{"compound": "Ni3RuSi4Ti4", "space_group": "Pm", "method": "LDA", "density of states within about 0.4 eV of the Fermi energy [states/eV per atom]": 0.715}
{"compound": "CdCuInS4Zn", "space_group": "I-4", "method": "HSE06", "atomic volume [Å3/atom]": 21.9}
{"compound": "Rb2ReBr6", "space_group": "Fm-3m", "system": "(111) surface, 12.1 Å film", "method": "LDA", "remark": "not the ground state; doubtful: it includes the strain energy of another functional's geometry", "surface energy γ [J/m^2]": 0.11}
{"compound": "AcBr2I", "space_group": "Cmcm", "system": "(100) face, 9.6 Å thick film", "method": "PBEsol", "IP [eV]": 5.86}